LaPtNi3Pd (space group Imma)
functional: r²SCAN
remark: doubtful: the cell and its end members may not have kept one structure
ΔH_mix relative to LaPtPd₄ (Cmmm) and LaPtNi₄ (Cmmm): 33.86 meV/atom